transition-state theory on HSE06-D3(BJ)//r2SCAN+rVV10 with a ωB97M-V cluster correction predicts that the etch step H(g) → H (on its neighbour Si), with the surface's Si-Si parted (the first reaction of H• near the Si-Si back bond of (*Si)2(*SiCl)SiCl) on Cl-terminated Si(100)-(2×1), one Cl per dimer atom (A = 1.18 nm² per surface cell) (remark: r2SCAN+rVV10 missed its lab check on barriers; a lower path may exist; another bond may react more easily; semilocal DFT tends to lower or remove radicals' barriers; the saddle may be that of another motion) has a log10 of the rate in s⁻¹ at which a free site reacts over the barrier with the gas at 1 Torr, 25 °C of 3.9, a log10 of the rate in s⁻¹ at which a free site reacts over the barrier with the gas at 1 Torr, 250 °C of 4.5 and a log10 of the rate in s⁻¹ at which a free site reacts over the barrier with the gas at 1 Torr, 600 °C of 4.8.
transition-state theory on r2SCAN+rVV10 predicts that the etch step (*O)3ZrF + H2O(g) → (*O)2ZrF(OH)···*OH (H2O adding across the Zr-O back bond; Zr in place of the reacting Si atom) on α-cristobalite SiO2(101) with 4.9 single silanols per nm² (1.63 nm² cell) (remark: this method missed its lab check on barriers) has a log base 10 of the number of barrier crossings per second per open site from the gas at 600 °C and 1 Torr of 4.0, a decadic logarithm of the barrier-crossing rate constant in s⁻¹ from the adsorbed state at 25 °C of 1.0, a decadic logarithm of the barrier-crossing rate constant in s⁻¹ from the adsorbed state at 250 °C of 6.1 and a decadic logarithm of the barrier-crossing rate constant in s⁻¹ from the adsorbed state at 600 °C of 8.9.